First-principles data

* low-density a-InGaZnO₄ model with ρ = 5.24 g·cm⁻³, Zn atom (bonded to 4 O; 2.97 Å from the defect) at interstitial H (charge -1; as a hydroxyl; nearest metals Zn at 2.5 Å, Ga at 2.5 Å, In at 2.6 Å, In at 2.7 Å and Zn at 3.0 Å): HSE06 on r2SCAN geometries (remark: such values missed their lab check; a learned potential made the glass; metals trap two of the electrons, and in HSE06 such forms are almost never as stable as charge +1; includes a lasting rearrangement of the glass) QCC C_Q for Zn-67 30.6 MHz